Computed values

We ran GGA-PBEsol on Ti3CrMn4 in #123 and found that its net magnetic moment is 0.10 μB/atom.
We ran r²SCAN on TaCoNi in #107 and found that its net magnetic moment is 0.21 μB/atom.
We ran GGA-PBEsol on a CoAgCu(001) slab in #12 (film 13.5 angstroms in thickness) and found that its net magnetic moment is 0.56 μB/atom.
When a LaMn3Ge2(10-10) slab in #194 (film 3.5 angstroms in thickness) is calculated with HSE, the net magnetic moment is 2.27 μB/atom.
When Pd5Ni7 in #65 is calculated with GGA-PBEsol, the net magnetic moment is 0.54 μB/atom.
We ran r²SCAN on a (11-20) film of V3PO7 (~8 Å thick, indexed on the ordered crystal's axes, outermost V replaced by Ti) and found that its net magnetic moment is 0.45 μB/atom.
When a (100) film of Sr2Ni3 (approximately 8 Å thick, with Ba on the outermost Sr sites) is calculated with r²SCAN (remark: doubtful: the cell isn't fully relaxed), the net magnetic moment is 0.17 μB/atom.
We ran r²SCAN on a Co2Pt4CuAl(010) slab in #8 (film 5.4 angstroms in thickness) and found that its net magnetic moment is 0.55 μB/atom.
When the (100) surface of GdMn2Si2 in I4/mmm (7.7 Å film) is calculated with HSE, the net magnetic moment is 2.94 μB/atom.
When RuRhCrFeP4 in #6 is calculated with GGA-PBEsol, the net magnetic moment is 0.10 μB/atom.
We ran GGA-PBEsol on CeRh2Ge2 in #139 (remark: doubtful) and found that its net magnetic moment is 0.12 μB/atom.
We ran HSE on InNiF6 in #148 and found that its net magnetic moment is 0.12 μB/atom.
We ran optB88-vdW on ScCoPt2 in #123 and found that its net magnetic moment is 0.38 μB/atom.
We ran TM on a (001) film of CmAs (about 12 Å thick, with Y for the outermost Cm) and found that its net magnetic moment is 1.75 μB/atom.
We ran GGA-PBEsol on a BaNiF4(010) slab in #36 (film 14.4 angstroms in thickness) and found that its net magnetic moment is 0.33 μB/atom.
When CuMoO4-III is calculated with HSEsol (remark: not the ground state), the net magnetic moment is 0.17 μB/atom.
We ran HSE06+D3(BJ) on TiBr2I in #63 (remark: doubtful: the cell's symmetry or starting geometry may have kept it from a lower structure) and found that its net magnetic moment is 0.06 μB/atom.
We ran r²SCAN on a (10-10) film of Mg2Eu (about 11 Å thick) and found that its net magnetic moment is 2.53 μB/atom.
We ran GGA-PBEsol on Mn3Al5 in #123 and found that its net magnetic moment is 0.47 μB/atom.
We ran mBEEF on the (010) surface of MnB4 in Pnnm (8.0 Å film) and found that its net magnetic moment is 0.23 μB/atom.
We ran HSE12 on an AgMnSe2(11-20) slab in #164 (film 5.6 angstroms in thickness) and found that its net magnetic moment is 1.00 μB/atom.
We ran LDA on a (100) film of FeIr2Rh (thickness ≈ 8 Å, indexed as {110} in the underlying tetragonal cell, Ru substituted for the outermost Fe) and found that its net magnetic moment is 0.28 μB/atom.
We ran vdW-DF-C09 on Zr2MoO6 in #12 and found that its net magnetic moment is 0.22 μB/atom.
We ran r2SCAN+rVV10 on Ni4Cu3 in #139 and found that its net magnetic moment is 0.36 μB/atom.